Computed values

Ti$_5$Te$_6$ in No. 15 was studied in r2SCAN+rVV10, where its volumetric mass density equals 6.26 g/cm3, its energy relative to the most stable decomposition products equals 24 meV/atom, its atomization energy per atom equals 4.44 eV per atom and its DOS at E$_F$ equals 0.35 per eV per atom.
BaCoInO$_4$ in No. 173 was studied in r2SCAN+U, where its volumetric mass density equals 5.18 g/cm3 and its energy relative to the most stable decomposition products equals 139 meV/atom.
PtAl$_4$Ge$_5$ in No. 166 was studied in DFT (r2SCAN), where its volumetric mass density equals 5.34 g/cm3, its energy relative to the most stable decomposition products equals 35 meV/atom, its atomization energy per atom equals 4.21 eV per atom and its DOS at E$_F$ equals 0.18 per eV per atom.
Within DFT (r2SCAN), Mn$_3$TiN$_3$ in No. 123 is found to have a volumetric mass density of 5.90 g/cm3, an energy relative to the most stable decomposition products of 31 meV/atom, an atomization energy per atom of 5.05 eV per atom and a DOS at E$_F$ of 0.35 per eV per atom.
Within r2SCAN+rVV10, BiRuTaO7 in P21/c is found to have a volumetric mass density of 7.95 g/cm3 and an atomization energy per atom of 5.54 eV per atom.
Within DFT (r2SCAN), Hf$_3$C$_2$N in No. 164 is found to have a volumetric mass density of 12.99 g/cm3, an energy relative to the most stable decomposition products of 7 meV/atom, an atomization energy per atom of 7.94 eV per atom and a DOS at E$_F$ of 0.15 per eV per atom.
Zn$_2$Sc$_2$S$_5$ in No. 12 was studied in r2SCAN+rVV10, where its volumetric mass density equals 3.46 g/cm3, its energy relative to the most stable decomposition products equals 58 meV/atom and its atomization energy per atom equals 4.62 eV per atom.
Within r2SCAN+rVV10, Ni$_2$TeS in No. 160 is found to have a volumetric mass density of 7.13 g/cm3, an energy relative to the most stable decomposition products of 69 meV/atom, an atomization energy per atom of 4.15 eV per atom and a DOS at E$_F$ of 0.52 per eV per atom.
Within DFT (r2SCAN), Li$_7$O$_3$ in No. 59 is found to have a volumetric mass density of 1.68 g/cm3, an atomization energy per atom of 3.72 eV per atom and a DOS at E$_F$ of 0.049 per eV per atom.
CrSI in Pmmn was studied in r2SCAN+rVV10, where its volumetric mass density equals 4.56 g/cm3, its energy relative to the most stable decomposition products equals 11 meV/atom and its atomization energy per atom equals 3.62 eV per atom.
Within r2SCAN+U, ScCrF$_5$ in No. 62 is found to have a volumetric mass density of 3.10 g/cm3 and an energy relative to the most stable decomposition products of 36 meV/atom.
Within DFT (r2SCAN), Zr$_3$Cu$_5$ in No. 5 (no spin) is found to have a volumetric mass density of 7.71 g/cm3, an atomization energy per atom of 4.65 eV per atom and a DOS at E$_F$ of 0.734 per eV per atom.
Mn$_4$RuOsZn$_2$C in No. 47 was studied in DFT (r2SCAN), where its volumetric mass density equals 9.40 g/cm3, its atomization energy per atom equals 4.23 eV per atom and its DOS at E$_F$ equals 0.642 per eV per atom.
Within r2SCAN+U, Ni2FeOsO6 in R3 is found to have a volumetric mass density of 7.47 g/cm3 and an energy relative to the most stable decomposition products of 31 meV/atom.
Within r2SCAN+rVV10, NiTiTe$_4$ in No. 13 is found to have a volumetric mass density of 6.62 g/cm3, an energy relative to the most stable decomposition products of 65 meV/atom, an atomization energy per atom of 3.78 eV per atom and a DOS at E$_F$ of 0.49 per eV per atom.
Within DFT (PBEsol), NaLa$_2$Nb$_6$W$_3$Te$_3$O$_{36}$ in No. 164 is found to have a volumetric mass density of 5.63 g/cm3, an energy relative to the most stable decomposition products of 98 meV/atom and a DOS at E$_F$ of 0.03 per eV per atom.